crystal  symmetry  case  theory  remark  result
Fe<sub>3</sub>PtNi<sub>2</sub>  P4/mmm, no. 123  -  DFT (LDA)  -  density of states within about 0.2 eV of the Fermi level 0.779 states/eV per atom; spin polarisation near the Fermi level -53.65 %; largest spin moment on one atom 2.744 μB
HfZrMo  -  thin (100)-oriented layer, roughly 8 Å in thickness, outermost Zr sites occupied by Sc  DFT (LDA)  -  density of states within about 0.2 eV of the Fermi level 1.324 states/eV per atom
TaSe<sub>2</sub>  R-3m, no. 166  atomically thin sheet, layer number N = 1  r2SCAN+D3(BJ)  -  density of states within about 0.2 eV of the Fermi level 0.577 states/eV per atom
LaPtAuAl<sub>2</sub>  -  thin (100)-oriented layer, slab thickness of about 9 Å, indexed in the ordered cell, Al atoms nearest the surface replaced with Cd  MGGAC  -  density of states within about 0.2 eV of the Fermi level 0.603 states/eV per atom
ScZrIn  I4mm, no. 107  (100) face, 4.9 Å thick layer  DFT (PBEsol)  -  density of states within about 0.2 eV of the Fermi level 1.362 states/eV per atom
Mg<sub>3</sub>TiNi<sub>4</sub>  P4/mmm, no. 123  (110) face, 10.5 Å thick layer  DFT (PBEsol)  -  density of states within about 0.2 eV of the Fermi level 0.676 states/eV per atom
Co<sub>2</sub>Pt<sub>2</sub>NiAl  -  thin (010)-oriented layer, slab thickness of about 7 Å, indexed in the ordered cell, Al atoms nearest the surface replaced with Fe  DFT (PBEsol)  -  density of states within about 0.2 eV of the Fermi level 1.175 states/eV per atom; spin polarisation near the Fermi level -63.65 %; largest spin moment on one atom 2.999 μB
WRh<sub>5</sub>  P-62m, no. 189  (10-10) face, 8.1 Å thick layer  hybrid DFT (HSE06)  -  density of states within about 0.2 eV of the Fermi level 0.899 states/eV per atom
CrPdAs  Pnma, no. 62  (010) face, 3.8 Å thick layer  DFT (PBEsol)  -  density of states within about 0.2 eV of the Fermi level 0.780 states/eV per atom; spin polarisation near the Fermi level 33.42 %; largest spin moment on one atom 3.145 μB
IrAu<sub>8</sub>  I4/mmm, no. 139  -  BEEF-vdW  -  density of states within about 0.2 eV of the Fermi level 0.514 states/eV per atom
TaNb<sub>6</sub>Mo<sub>2</sub>  C2/m, no. 12  (100) face, 14.6 Å thick layer  r2SCAN+SOC  -  density of states within about 0.2 eV of the Fermi level 1.006 states/eV per atom
NbSiSb  P4/nmm  -  DFT (PBEsol)  -  density of states within about 0.2 eV of the Fermi level 0.177 states/eV per atom; shear modulus (Hill average) 109.4 GPa; Young's modulus (Hill average) 263.0 GPa; elastic constant C11 266.7 GPa; elastic constant C12 93.30 GPa; elastic constant C13 81.89 GPa
Mg<sub>2</sub>In<sub>7</sub>  P-31m, no. 162  (0001) face, 21.9 Å thick layer  WC  doubtful: the k-mesh, or the interpolation on it, may be too coarse  density of states within about 0.2 eV of the Fermi level 0.367 states/eV per atom
BaAu<sub>4</sub>As<sub>2</sub>  -  thin (100)-oriented layer, with a thickness of about 12 Å, orientation given in the ordered crystal's own axes  DFT (r2SCAN)  -  density of states within about 0.2 eV of the Fermi level 0.301 states/eV per atom
TiMo2NbC4  C2/m  -  WC  -  density of states within about 0.2 eV of the Fermi level 0.274 states/eV per atom
Ba<sub>4</sub>CaZn  P4/mmm, no. 123  (110) face, 8.7 Å thick layer  AM05  -  density of states within about 0.2 eV of the Fermi level 1.121 states/eV per atom
HfVS<sub>2</sub>Se<sub>2</sub>  Pm, no. 6  atomically thin sheet, layer number N = 1  HSE06+D3(BJ)  doubtful: the cells may be in different spin or electronic states, so their differences needn't come from the stated change  density of states within about 0.2 eV of the Fermi level 0.147 states/eV per atom; spin polarisation near the Fermi level 40.92 %; largest spin moment on one atom 1.456 μB
CaIr<sub>2</sub>B<sub>2</sub>  -  thin (010)-oriented layer, roughly 9 Å in thickness, outermost Ca sites occupied by Mg  hybrid DFT (HSE06)  -  density of states within about 0.2 eV of the Fermi level 0.226 states/eV per atom
YNbAsO  P4/nmm, no. 129  -  hybrid DFT (HSE06)  -  density of states within about 0.2 eV of the Fermi level 0.430 states/eV per atom
Mg<sub>4</sub>Y<sub>3</sub>Cu<sub>2</sub>  C2/m, no. 12  (100) face, 7.7 Å thick layer  hybrid DFT (HSE06)  doubtful  density of states within about 0.2 eV of the Fermi level 0.544 states/eV per atom
ZrNiCuSi<sub>2</sub>  I-4m2, no. 119  (100) face, 5.6 Å thick layer  hybrid DFT (HSE06)  -  density of states within about 0.2 eV of the Fermi level 0.674 states/eV per atom
Hf<sub>6</sub>PtTe<sub>2</sub>  P-62m, no. 189  (10-10) face, 6.6 Å thick layer  DFT (PBEsol)  -  density of states within about 0.2 eV of the Fermi level 1.119 states/eV per atom
CaZr<sub>4</sub>Zn<sub>5</sub>  P4/mmm, no. 123  (110) face, 9.5 Å thick layer  DFT (r2SCAN)  -  density of states within about 0.2 eV of the Fermi level 0.754 states/eV per atom
HfNb2Ge  -  (001) film, about 8 Å thick (on the ordered crystal's own axes), with Ta for the outermost Nb  DFT (PBEsol)  -  density of states within about 0.2 eV of the Fermi level 0.905 states/eV per atom
NbNiAl<sub>2</sub>  I-4m2, no. 119  (100) face, 5.7 Å thick layer  MS1  -  density of states within about 0.2 eV of the Fermi level 0.684 states/eV per atom
PdAgZn2  Fm-3m  (110) surface, 4.3 Å film  DFT (r2SCAN)  doubtful  density of states within about 0.2 eV of the Fermi level 0.287 states/eV per atom
LaNiCu<sub>2</sub>  P-1, no. 2  -  DFT (PBEsol)  -  density of states within about 0.2 eV of the Fermi level 0.569 states/eV per atom
TaGeSb  P4/nmm, no. 129  (100) face, 7.4 Å thick layer  DFT (r2SCAN)  -  density of states within about 0.2 eV of the Fermi level 0.740 states/eV per atom
Co<sub>2</sub>Ni<sub>3</sub>As<sub>2</sub>  -  thin (010)-oriented layer, slab thickness of about 11 Å, indexed in the ordered cell, Co atoms nearest the surface replaced with Mn  DFT (r2SCAN)  -  density of states within about 0.2 eV of the Fermi level 0.592 states/eV per atom; spin polarisation near the Fermi level -8.57 %; largest spin moment on one atom 3.995 μB
Hf3S2SeTe3  R3  sheet, 4 layers  optB88-vdW  -  density of states within about 0.2 eV of the Fermi level 0.151 states/eV per atom
ScAuAg  -  thin (110)-oriented layer, roughly 7 Å in thickness, outermost Ag sites occupied by Cu  DFT (r2SCAN)  -  density of states within about 0.2 eV of the Fermi level 0.669 states/eV per atom
RuB  P-6m2  (11-20) surface, 9.9 Å film  hybrid DFT (HSE06)  -  density of states within about 0.2 eV of the Fermi level 0.269 states/eV per atom